Calculated properties

GdBO3 [C2/c] by derived from displacements and Berry phases for the dielectric response (r2SCAN) => lowest IR-active phonon frequency 140 1/cm
MnAsO₄ [P2₁/c, monoclinic] by derived from displacements and Berry phases for the dielectric response (r2SCAN+U) => lowest IR-active phonon frequency 93 1/cm
ScCrTeO₆ [P321, trigonal] by derived from displacements and Berry phases for the dielectric response (r2SCAN) => lowest IR-active phonon frequency 129 1/cm
Mn₂Ti₃O₈ [C2/m, monoclinic] by derived from displacements and Berry phases for the dielectric response (r2SCAN+U) => lowest IR-active phonon frequency 141 1/cm
Ba₂Mn(OH)₆ [P2₁/c, monoclinic] by derived from displacements and Berry phases for the dielectric response (r2SCAN+U) => lowest IR-active phonon frequency 73 1/cm
Mg₃MnTe₄ [P-4m2, tetragonal] by derived from displacements and Berry phases for the dielectric response (r2SCAN) => lowest IR-active phonon frequency 181 1/cm
fresnoite-type Rb₂V₃O₈ by derived from displacements and Berry phases for the dielectric response (r2SCAN+U) => lowest IR-active phonon frequency 41 1/cm
YZr5O12 [P1] by derived from displacements and Berry phases for the dielectric response (r2SCAN) => lowest IR-active phonon frequency 91 1/cm
MoO(PO₄) [P4/n, tetragonal] by derived from displacements and Berry phases for the dielectric response (r2SCAN+U+rVV10) => lowest IR-active phonon frequency 220 1/cm
SrLaMgRuO₆ [Pc, monoclinic] by derived from displacements and Berry phases for the dielectric response (r2SCAN) => lowest IR-active phonon frequency 114 1/cm
Ti₂V₂O₇ [P-1, triclinic] by derived from displacements and Berry phases for the dielectric response (r2SCAN) => lowest IR-active phonon frequency 151 1/cm
Pr₂CuFeO₆ [P2₁/c, monoclinic] by derived from displacements and Berry phases for the dielectric response (r2SCAN+U) => lowest IR-active phonon frequency 124 1/cm
Cu₂CoSiO₅ [C2/m, monoclinic] by derived from displacements and Berry phases for the dielectric response (r2SCAN+U) => lowest IR-active phonon frequency 112 1/cm
Mg₂CoTa₂O₈ [C2/c, monoclinic] by derived from displacements and Berry phases for the dielectric response (r2SCAN) => lowest IR-active phonon frequency 121 1/cm